{"compound": "antiparallel bilayer of WS2 on MoS2 midway between AbA BaB and AbA CbC stacking", "system": "notation starts at the bottom, capitals mark anions, common in-plane lattice imposed, charge added by symmetric dual gating, carriers thermalized at 300 K, structure kept fixed", "method": "r²SCAN+rVV10", "remark": "not checked against measurements", "electronic free energy relative to AbA BaB stacking with 3×10¹³ holes per cm² [meV per unit cell]": 20.68, "electronic free energy relative to AbA BaB stacking with 1×10¹³ holes per cm² [meV per unit cell]": 20.26, "electronic free energy relative to AbA BaB stacking with 0.3×10¹³ holes per cm² [meV per unit cell]": 20.05, "electronic free energy relative to AbA BaB stacking with no carriers [meV per unit cell]": 19.95, "electronic free energy relative to AbA BaB stacking with 0.3×10¹³ electrons per cm² [meV per unit cell]": 19.94, "electronic free energy relative to AbA BaB stacking with 1×10¹³ electrons per cm² [meV per unit cell]": 19.92}